Calculated properties

formula; case; functional; remark; net spin on all the Mg atoms [electrons]; net spin on all the Na atoms [electrons]; net spin on all the O atoms [electrons]
magnesium oxide (MgO); complex formed by a Na-on-Mg substitution and a Na-on-Mg substitution, q = 0, S = 1, near-D2h (mmm) point group; DD-PBE0 on HSE06 geometries; HSE06, which gave the structure, may spread the hole too far; -0.04; 0.02; 2.02